First-principles data

| formula | symmetry | system | theory | remark | E$_{site}$ at d = 1.2 Å from the fault center (hexagonal layer) [eV] | site energy at 2.0 Å from the fault center (cubic stacking) [eV] | E$_{site}$ at d = 5.1 Å from the fault center (hexagonal layer) [eV] |
|---|---|---|---|---|---|---|---|
| silicon | P6$_3$/mmc, no. 194 | Si-site Al substitution at the I3 (T2) fault lying in the (0001) plane, charge -1, relative to its site in the bulk | PBEsol on rescaled r²SCAN geometries (VASP) | not checked against measurements | 0.023 | 0.029 | 0.022 |